First-principles data

Crystal & Space group & System & Functional & Result \\
\hline
trirutile MgTa$_{2}$O$_{6}$ & - & biaxially strained by -4.5% in the (001) plane, cell otherwise fixed & MACE-MPA-0 (machine-learned potential) & energy relative to the unstrained structure 64.50 meV per atom; mean in-plane stress σ$_{∥}$ (positive = tensile) -21.55 GPa \\
Hg3ZnBeTe5 & No. 6 & biaxial ε∥ = -1%, (001) plane & DFT (PBEsol) & atomic volume 30.3 Å³/atom \\
TaMo2S2Se4 & P3m1 & - & DFT-LDA & density of electronic states g(E) within roughly 0.2 eV on either side of the Fermi level 0.305 states/eV per atom \\
InGeP & P3m1, #156 & - & PET-OMAD-S (machine-learned potential) & lowest optical phonon frequency at Γ (imaginary shown as negative) 88.00 cm⁻¹ \\